DFT results

r2SCAN+rVV10 on rev-vdW-DF2 geometries run on bare Co(0001), ordered monolayer of the alkyne C14H26 (R-C≡CH → RCC* + ½ H2, R = dodecyl) (remark: this kind of calculation missed its lab check) finished: packing density with the lowest energy per molecule among 3.81, 4.76 and 5.44 = 3.81 molecules/nm²
r²SCAN run on Cu, substitutional gold atom (remark: the same calculation in PBEsol missed its lab check) finished: isotropic elastic dipole (positive for lattice expansion) = 7.1 eV